Ba<sub>4</sub>Si<sub>3</sub>GeO<sub>12</sub> [No. 1] was studied in r2SCAN, where its computed bandgap energy equals 4.85 eV. Na<sub>6</sub>OTe<sub>2</sub> [No. 225] was studied in PBEsol, where its atomic volume equals 24.5 Å³/atom. Within r2SCAN, In<sub>2</sub>AlAsSb<sub>2</sub> [No. 156] is found to have an E<sub>f</sub> of -0.30 eV per atom. Within OFR2, MgMnPt<sub>2</sub> [No. 47] is found to have a magnetic moment per atom of 0.00 μB per atom. Within vdW-DF2, YBS3 [C2/m] (+0.75% biaxial strain in the (001) plane) is found to have a computed bandgap energy of 1.67 eV. TaMnIrAl [No. 216] (under uniaxial strain of -0.75% in the [111] direction) was studied in MACE-MPA-0 (machine-learned potential), where its strain energy equals 0.815 meV per atom and its uniaxial stress (tension positive) equals -2.473 GPa. CdMgSSe [No. 31] was studied in r2SCAN, where its static ε<sub>r</sub> equals 7.8. Within r2SCAN, MgHfAsP [No. 10] is found to have a mean separation ⟨d⟩ between arsenic and its 6 closest neighbors of 2.698 Å and a mean separation ⟨d⟩ between phosphorus and its 6 closest neighbors of 2.699 Å. BaSrMg2 [P4/mmm] was studied in LDA+SOC, where its computed bandgap energy equals 0.00 eV. Within HSE06, MoRh<sub>2</sub>Pt [No. 65] is found to have a mean density of states in a window of roughly ±0.4 eV centred on E<sub>F</sub> of 0.904 states/eV per atom. Within TASK, HfTi2FeOs2Al6 [Imm2] (remark: doubtful) is found to have an effective mass of electrons of 0.45 m_0. MgZn<sub>4</sub>S<sub>3</sub>Te<sub>2</sub> [No. 44] (under uniaxial strain of -2% in the [100] direction) was studied in vdW-DF3-opt1, where its computed lowest direct bandgap equals 0.895 eV.